YbCsI<sub>3</sub>(001) surface in Pnma, 8.3 Å film / DFT-PBEsol / calculated smallest valence-to-conduction band gap at the same k-point: 1.045 eV